First-principles data

According to HSE06, BiTeSe in C2/m has a calculated bandgap of 0.68 eV. At the r2SCAN+rVV10 level, SbAsTe$_3$ in C2/m shows a shear elastic modulus of 19 GPa and an elastic modulus (E) of 46 GPa. At the HSE06 level, CuNd₃Se₇Sn in P6₃ (remark: 4f moments left out) shows a net magnetic moment μ of 0.00 Bohr magnetons per atom. At the r2SCAN+rVV10 level, MgZrO$_3$ in R32 shows a mass density of 4.70 g/cm3, a decomposition energy ΔE$_d$ (compound minus competing phases) of 95 meV per atom and a cohesive energy of 6.67 eV per atom. At the r²SCAN level, the Ni$_2$Si (3 1 0) surface in I4/mmm (NSP calculation) shows a WF of 4.85 eV. In experiments on Ni2Si (Pnma), the work function is 4.94 eV. According to r²SCAN, the MgHf$_4$N$_5$ (1 0 1) surface in C2/m has a WF of 1.93 eV. At the the study of a defect in HSE06 (with r2SCAN+rVV10's lattice and size correction) level, As on Ga's site in InGaAsP in R3m shows an E$_C$ − E$_D$ (HSE06) of 0.56 eV and a HSE06 trap depth of the deepest defect level, relative to the nearest band edge of 0.17 eV. According to HSE06, TbGeO$_3$Cl in C2/m (remark: 4f levels left out) has a calculated direct band gap of 6.01 eV.